La2InN (Cmcm), temperature: 300, mass of: N, mass: 127.6
functional: Boltzmann equation in the hybrid HSE06, with N's mass set to 127.6
remark: without scattering by electrons; metallic, and in good metals electrons carry most of the heat; the lattice part leaves out scattering by electrons, so may be too high
κph,b (300 K, HSE06 BTE, modified mass for one atomic species): 1.35 W/m·K
lattice thermal conductivity along the c axis at room temperature (BTE, HSE06) with the atomic mass of one element altered: 2.80 W/m·K

Mg2InN (P63/mmc), temperature: 300, mass of: In, mass: 24.3
functional: Boltzmann equation in the hybrid HSE06, with In's mass set to 24.3
remark: without scattering by electrons; metallic, and in good metals electrons carry most of the heat; the lattice part leaves out scattering by electrons, so may be too high
κph,b (300 K, HSE06 BTE, modified mass for one atomic species): 9.50 W/m·K
lattice thermal conductivity along the c axis at room temperature (BTE, HSE06) with the atomic mass of one element altered: 2.31 W/m·K

ilmenite-type MnGeO3 (R-3), temperature: 300, mass of: Ge, mass: 47.9
functional: Boltzmann equation in the hybrid HSE06, with Ge's mass set to 47.9
remark: without scattering by spins
κph,b (300 K, HSE06 BTE, modified mass for one atomic species): 11.28 W/m·K
lattice thermal conductivity along the c axis at room temperature (BTE, HSE06) with the atomic mass of one element altered: 8.02 W/m·K

Hf2GaN (P63/mmc, no. 194), temperature: 300, mass of: N, mass: 56.0
functional: Boltzmann equation in the hybrid HSE06, with N's mass set to 56
remark: without scattering by electrons; metallic, and in good metals electrons carry most of the heat; the lattice part leaves out scattering by electrons, so may be too high
κph,b (300 K, HSE06 BTE, modified mass for one atomic species): 13.11 W/m·K
lattice thermal conductivity along the c axis at room temperature (BTE, HSE06) with the atomic mass of one element altered: 9.39 W/m·K

Rb2Mn3O4 (C2/c, no. 15), temperature: 300, mass of: Rb, mass: 300.0
functional: Boltzmann equation in the hybrid HSE06, with Rb's mass set to 300
remark: without scattering by spins
κph,b (300 K, HSE06 BTE, modified mass for one atomic species): 1.13 W/m·K
lattice thermal conductivity along the c axis at room temperature (BTE, HSE06) with the atomic mass of one element altered: 1.60 W/m·K

CrSnAsO6 (P42nm), temperature: 300, mass of: Sn, mass: 63.5
functional: Boltzmann equation in the hybrid HSE06, with Sn's mass set to 63.5
remark: without scattering by spins
κph,b (300 K, HSE06 BTE, modified mass for one atomic species): 31.14 W/m·K
lattice thermal conductivity along the c axis at room temperature (BTE, HSE06) with the atomic mass of one element altered: 42.28 W/m·K

AgHf4N3 (R-3m, no. 166), temperature: 300, mass of: N, mass: 56.0
functional: Boltzmann equation in the hybrid HSE06, with N's mass set to 56
remark: without scattering by electrons; metallic, and in good metals electrons carry most of the heat; the lattice part leaves out scattering by electrons, so may be too high
κph,b (300 K, HSE06 BTE, modified mass for one atomic species): 6.51 W/m·K
lattice thermal conductivity along the c axis at room temperature (BTE, HSE06) with the atomic mass of one element altered: 2.32 W/m·K

FeCrWO6 (P42nm, no. 102), temperature: 300, mass of: W, mass: 127.6
functional: Boltzmann equation in the hybrid HSE06, with W's mass set to 127.6
remark: without scattering by spins
κph,b (300 K, HSE06 BTE, modified mass for one atomic species): 8.82 W/m·K
lattice thermal conductivity along the c axis at room temperature (BTE, HSE06) with the atomic mass of one element altered: 8.25 W/m·K